Calculated properties

Formula  Case  Functional  Remark  Reaction energy (each species adsorbed separately) [eV]
reaction Ru(acac)2(CO)* → Ru(acac)2* + CO* on Al/Ru-terminated RuAl(110)  acac: acetylacetonate  r²SCAN+rVV10//rev-vdW-DF2  this method puts whole depositions too far uphill; the slab's lower magnetic state isn't used  -0.33